diamond cubic silicon, pair made of the vanadium interstitial and a substitutional gold impurity, charge 0, spin 1, about C3v symmetry, nucleus: Si with 3 Si at 2.34 to 2.41 Å, 1 Au at 2.44 Å and 1 V at 2.74 Å, 2.74 Å from the atom with the most spin, mean of 3 alike by r2SCAN on HSE06 geometries → site spin magnetisation (Voronoi-cell integration) -0.037 electrons
hexagonal lanthana [P-3m1], vacancy–fluorine defect pair (Vac<sub>O</sub>–F<sub>O</sub>), charge -3, spin 1, on the O site with 6 La at a mean 2.73 Å and the O site with 4 La at a mean 2.39 Å, about C1 symmetry, nucleus: La with 5 O at 2.35 to 3.01 Å and 1 F at 2.91 Å, with the most spin by PBEsol on HSE06 geometries (remark: the ground state is unsure) → site spin magnetisation (Voronoi-cell integration) 0.350 electrons
4H-silicon carbide, magnesium–carbon defect pair (Mg<sub>Si</sub>–C<sub>Si</sub>), 4H polytype, charge 0, spin 1, on the hexagonal site of Si and the quasi-cubic site of Si, about C1 symmetry, nucleus: Si with 4 C at 1.86 to 1.89 Å, 1.86 Å from the atom with the most spin by PBEsol on HSE06 geometries (remark: the ground state is unsure) → site spin magnetisation (Voronoi-cell integration) 0.012 electrons
zinc-blende InP [F-43m], O on P's site next to O on P's site, charge +1, spin 1/2, about Cs symmetry, nucleus: P with 4 In at 2.56 Å, 6.53 Å from the atom with the most spin, mean of 2 alike by r2SCAN on HSE06 geometries (remark: this charge is never the stable one) → site spin magnetisation (Voronoi-cell integration) 0.013 electrons
zinc-blende SiGe [F-43m], mercury-for-silicon substitution, an ordered alloy, charge -1, spin 1/2, about Cs symmetry, nucleus: Ge with 3 Si at 2.37 to 2.38 Å and 1 Hg at 2.63 Å, with the most spin by DD-PBE0 on HSE06 geometries (remark: sensitive to the k-mesh) → site spin magnetisation (Voronoi-cell integration) 0.241 electrons
zinc-blende GaAs [F-43m], interstitial Ti, charge +1, spin 3/2, about Td symmetry, nucleus: Ga with 4 As at 2.39 to 2.53 Å and 1 Ti at 2.63 Å, 2.63 Å from the atom with the most spin, mean of 4 alike by DD-PBE0 on HSE06 geometries → site spin magnetisation (Voronoi-cell integration) 0.057 electrons
sinoite (disilicon dinitride oxide), aluminum–aluminum defect pair (Al<sub>Si</sub>–Al<sub>Si</sub>), charge +1, spin 3/2, about C1 symmetry, nucleus: Al with 1 O at 1.68 Å and 3 N at 1.80 to 1.90 Å, part of the defect, 1.86 Å from the atom with the most spin by HSE06 → site spin magnetisation (Voronoi-cell integration) 0.001 electrons, l = 0 projected spin population in the atom's PAW sphere -0.005 electrons, spin-up minus spin-down p occupation in the atom's PAW sphere -0.010 electrons, N<sub>d</sub>↑ − N<sub>d</sub>↓ in the atom's PAW sphere 0.005 electrons
m-hafnia, lithium–nitrogen defect pair (Li<sub>i</sub>–N<sub>O</sub>), charge +1, spin 1/2, on the O site with 3 Hf at a mean 2.08 Å, about C1 symmetry, nucleus: Hf with 6 O at 2.03 to 2.25 Å and 1 N at 2.22 Å, 2.22 Å from the atom with the most spin by PBEsol on HSE06 geometries (remark: this charge is never the stable one) → site spin magnetisation (Voronoi-cell integration) -0.002 electrons
corundum (aluminum oxide), zirconium–carbon defect pair (Zr<sub>Al</sub>–C<sub>Al</sub>), charge -1, spin 1/2, about C1 symmetry, nucleus: O with 1 C at 1.28 Å and 3 Al at 1.90 to 2.23 Å, 1.28 Å from the atom with the most spin by r2SCAN on HSE06 geometries (remark: this charge is never the stable one) → site spin magnetisation (Voronoi-cell integration) 0.082 electrons
MgO (magnesia) [Fm-3m], vacancy–fluorine defect pair (Vac<sub>Mg</sub>–F<sub>O</sub>), charge +1, spin 1, about Cs symmetry, nucleus: F with 5 Mg at 2.08 to 2.20 Å, part of the defect, 4.32 Å from the atom with the most spin by HSE06 (remark: HSE06, which gave the structure, may spread the hole too far) → site spin magnetisation (Voronoi-cell integration) -0.001 electrons, spin-up minus spin-down p occupation in the atom's PAW sphere 0.001 electrons
w-aluminum nitride, nitrogen–nitrogen defect pair (N<sub>i</sub>–N<sub>i</sub>), charge -1, spin 1/2, about C1 symmetry, nucleus: Al with 5 N at 1.90 to 2.00 Å, 1.91 Å from the atom with the most spin by DD-PBE0 on HSE06 geometries → site spin magnetisation (Voronoi-cell integration) 0.008 electrons
rutile stannic oxide, yttrium-for-tin substitution, charge +1, spin 1, about C2v symmetry, nucleus: Sn with 6 O at 2.00 to 2.16 Å, 2.16 Å from the atom with the most spin, mean of 2 alike by PBEsol on HSE06 geometries (remark: not a gapped ground state in this method) → site spin magnetisation (Voronoi-cell integration) -0.006 electrons
HfZrO<sub>4</sub> (HZO) [Pc], vacancy–gallium defect pair (Vac<sub>O</sub>–Ga<sub>Hf</sub>), polar orthorhombic phase, Hf and Zr in alternate (001) planes, charge -2, spin 1/2, on the O site with 2 Hf and 1 Zr at a mean 2.11 Å, about C1 symmetry, nucleus: Zr with 7 O at 2.05 to 2.30 Å, with the most spin by HSE06 → site spin magnetisation (Voronoi-cell integration) 0.268 electrons, l = 0 projected spin population in the atom's PAW sphere 0.020 electrons, spin-up minus spin-down p occupation in the atom's PAW sphere 0.003 electrons, N<sub>d</sub>↑ − N<sub>d</sub>↓ in the atom's PAW sphere 0.180 electrons, f-projected spin magnetization within the atom's PAW sphere 0.001 electrons
α-quartz silicon dioxide [P3<sub>2</sub>21], lithium–gallium defect pair (Li<sub>i</sub>–Ga<sub>Si</sub>), charge +1, spin 1/2, about C1 symmetry, nucleus: Si with 4 O at 1.60 to 1.64 Å, 3.8 Å from the atom with the most spin by HSE06 (remark: HSE06, which gave the structure, may spread the hole too far) → site spin magnetisation (Voronoi-cell integration) 0.000 electrons, spin-up minus spin-down p occupation in the atom's PAW sphere -0.001 electrons, N<sub>d</sub>↑ − N<sub>d</sub>↓ in the atom's PAW sphere 0.001 electrons
wurtzite gallium(III) nitride, phosphorus–phosphorus defect pair (P<sub>N</sub>–P<sub>N</sub>), charge +1, spin 1/2, about Cs symmetry, nucleus: Ga with 2 N at 1.87 Å and 2 P at 2.23 Å, 2.23 Å from the atom with the most spin by HSE06 (remark: this charge is never the stable one) → site spin magnetisation (Voronoi-cell integration) 0.052 electrons, l = 0 projected spin population in the atom's PAW sphere -0.003 electrons, spin-up minus spin-down p occupation in the atom's PAW sphere 0.036 electrons, N<sub>d</sub>↑ − N<sub>d</sub>↓ in the atom's PAW sphere 0.015 electrons
α-quartz germania [P3<sub>1</sub>21], hydrogen–hafnium defect pair (H<sub>i</sub>–Hf<sub>Ge</sub>), charge 0, spin 1/2, about C1 symmetry, nucleus: Hf with 4 O at 1.91 to 2.02 Å, part of the defect, 3.07 Å from the atom with the most spin by r2SCAN on HSE06 geometries (remark: this charge is never the stable one) → site spin magnetisation (Voronoi-cell integration) 0.052 electrons
monoclinic zirconium dioxide [P2<sub>1</sub>/c], technetium-for-zirconium substitution, charge -1, spin 1, about C1 symmetry, nucleus: Zr with 7 O at 2.05 to 2.27 Å, 3.18 Å from the atom with the most spin by r2SCAN on HSE06 geometries → site spin magnetisation (Voronoi-cell integration) 0.002 electrons
cubic gallium(III) phosphide, antisite gallium on the phosphorus sublattice, charge +1, spin 3/2, about Td symmetry, nucleus: P with 4 Ga at 2.34 to 2.37 Å, 3.88 Å from the atom with the most spin, mean of 12 alike by DD-PBE0 on HSE06 geometries (remark: the ground state is unsure) → site spin magnetisation (Voronoi-cell integration) 0.060 electrons
diamond (carbon), substitutional ruthenium impurity, charge -1, spin 1/2, about C3v symmetry, nucleus: C with 3 C at 1.49 to 1.50 Å and 1 Ru at 1.81 Å, 1.81 Å from the atom with the most spin by r2SCAN on HSE06 geometries → site spin magnetisation (Voronoi-cell integration) 0.219 electrons
diamond-cubic germanium, hydrogen–carbon defect pair (H<sub>i</sub>–C<sub>Ge</sub>), at the measured lattice, charge 0, spin 1/2, about C3v symmetry, nucleus: Ge with 4 Ge at 2.44 to 2.45 Å, 5.98 Å from the atom with the most spin, mean of 3 alike by HSE06 → site spin magnetisation (Voronoi-cell integration) 0.022 electrons, l = 0 projected spin population in the atom's PAW sphere 0.003 electrons, spin-up minus spin-down p occupation in the atom's PAW sphere 0.011 electrons
wurtzite ZnO [P63mc], Ag on Zn's site next to Al on Zn's site, charge +1, spin 1/2, about C1 symmetry, nucleus: Ag with 4 O at 2.10 to 2.40 Å, part of the defect and with the most spin by DD-PBE0 on HSE06 geometries → site spin magnetisation (Voronoi-cell integration) 0.418 electrons
β-silicon nitride [P6<sub>3</sub>/m], technetium-for-silicon substitution, charge 0, spin 1/2, about Cs symmetry, nucleus: Tc with 4 N at 1.87 to 2.02 Å, part of the defect and with the most spin by DD-PBE0 on HSE06 geometries → site spin magnetisation (Voronoi-cell integration) 0.736 electrons
rutile titania [P4<sub>2</sub>/mnm], palladium-for-titanium substitution, charge -2, spin 1, about D2h symmetry, nucleus: Pd with 6 O at 2.10 to 2.16 Å, part of the defect and with the most spin by HSE06 → site spin magnetisation (Voronoi-cell integration) 1.354 electrons, spin-up minus spin-down p occupation in the atom's PAW sphere -0.003 electrons, N<sub>d</sub>↑ − N<sub>d</sub>↓ in the atom's PAW sphere 1.355 electrons
antiferrodistortive STO, nickel-for-titanium substitution, charge -2, spin 1, about C4h symmetry, nucleus: Ni with 6 O at 2.04 Å, part of the defect and with the most spin by HSE06 (remark: some of the distortion may be the host's own) → site spin magnetisation (Voronoi-cell integration) 1.737 electrons, l = 0 projected spin population in the atom's PAW sphere 0.003 electrons, spin-up minus spin-down p occupation in the atom's PAW sphere 0.001 electrons, N<sub>d</sub>↑ − N<sub>d</sub>↓ in the atom's PAW sphere 1.724 electrons